Simulation summary

CuGaAlO4 in P4122 by r²SCAN+U -> largest spin magnetic moment in an atom-centered sphere 0.72 Bohr magnetons, energy change from the most favourable altermagnetic order to the most favourable competing order -14 meV per magnetic atom
Ga2Pd8As in C2/m by DFT (r2SCAN) -> bulk modulus K 155 GPa
CaKAsS4 in P2_1/m by r²SCAN+rVV10 -> CBM effective mass 0.94 mₑ
Sr5Sn2Sb6 in Pbam, 119Sn Mössbauer spectrum by r²SCAN+rVV10 -> Sn Mössbauer shift δ (w.r.t. CaSnO3 or SnO2) 1.93 mm/s, Sn Mössbauer ΔE_Q 0.27 mm/s, electric field gradient V_zz at Sn -3.12 ×10²¹ V/m², EFG asymmetry parameter η at the Sn site 0.47
V5Si in Cmmm by DFT (r2SCAN) -> N(E_F) 0.79 per eV per atom
C14H12Cl4Sn in C2/c, 119Sn Mössbauer spectrum by r²SCAN+rVV10 -> Sn Mössbauer shift δ (w.r.t. CaSnO3 or SnO2) 1.77 mm/s, Sn Mössbauer ΔE_Q 3.25 mm/s, electric field gradient V_zz at Sn -38.6 ×10²¹ V/m², EFG asymmetry parameter η at the Sn site 0.32
Au5CaGe2 in Immm by DFT (r2SCAN) -> interband ε_2 at 0.5 eV 48, interband ε_2 at 0.75 eV 40, interband ε_2 at 1 eV 39, interband ε_2 at 1.25 eV 26, interband ε_2 at 1.5 eV 20, interband ε_2 at 2 eV 19
Sc3InSe in P21/m by DFT (r2SCAN) -> d(log moment)/d(log volume) 0.91, bulk modulus −V(∂P/∂V) 72.3 GPa
CaMnB4 in Cmmm by DFT (r2SCAN) -> shortest B–B bond length 1.71 Å, distance between the nearest manganese and boron atoms 2.23 Å, distance between the nearest calcium and boron atoms 2.61 Å
ordered Zr0.5Ti0.5Ni in Amm2 by DFT (r2SCAN) -> Re(ε) at 633 nm 2.0, imaginary permittivity ε″ at 633 nm 22
CaVMoO6 in Cc by r²SCAN+U -> magnetic moment 0.11 μ_B/atom
Ba4SbAsCl2 in P2/m by r²SCAN+rVV10 -> distance between the nearest barium and arsenic atoms 3.25 Å, distance between the nearest barium and chlorine atoms 3.35 Å, distance between the nearest barium and antimony atoms 3.35 Å
Ga2Cu2PtLa in Cmmm by DFT (r2SCAN) -> N(E_F) 0.55 per eV per atom
Mg2FeSbO6 in P21/m by r²SCAN+U -> effective hole mass parallel to b 2.9 mₑ, hole effective mass along [101] 16 mₑ, hole effective mass along [10−1] 30 mₑ
double perovskite UMnSr2O6 by r²SCAN+U -> distance between the nearest uranium and oxygen atoms 2.09 Å, distance between the nearest manganese and oxygen atoms 2.17 Å, distance between the nearest strontium and oxygen atoms 2.51 Å
ThNiI in C2/m by r²SCAN+rVV10 -> N(E_F) 0.42 per eV per atom